Ti3Fe in Pm-3n was studied in AM05, where its density of states within about 0.4 eV of the Fermi level equals 1.687 states/eV per atom. Within optB88-vdW, IrCo9 in P-6m2 (remark: doubtful: it includes the strain energy of another functional's geometry) is found to have a formation energy of 0.06 eV per atom.